DFT results

CaPtIn(100) slab (Pnma), top layer Ca, then In / r2SCAN / surface energy 1.0 J/m2
PdB2S4O16 (P-1) / r2SCAN+rVV10 / exfoliation energy 15.5 meV/Å² / exfoliation energy 37 meV/atom / layer ionisation energy 8.27 eV / layer electron affinity 5.96 eV
cubic SnO2 (Pa-3), hydrogen interstitial, in the growth limit that most favours this defect / r2SCAN with HSE06 band edges / formation energy with Fermi level at valence band top (charge +1) -2.35 eV / formation energy with Fermi level at valence band top (charge 0) 0.21 eV
BiF3(001) slab (Pnma), top layer 2 F, then F / r2SCAN / calculated gap at face 5.15 eV